{"compound": "monoclinic Ti4NbAl5", "space_group": "Cm", "system": "neutral Va_Ti (next to 9 Al and 3 Ti), 30-atom simulation cell, with respect to the elemental phases", "method": "r²SCAN+D3(BJ)-ATM", "formation enthalpy [eV]": 2.17}